Simulation summary

AlB2 (P6/mmm, no. 191), -1% uniaxial strain along [1-100] | HSE12 | average volume per atom 8.3 Å³/atom
Sc4C (Cmce, no. 64) | SevenNet-0 (machine-learned potential) | average volume per atom 20.6 Å³/atom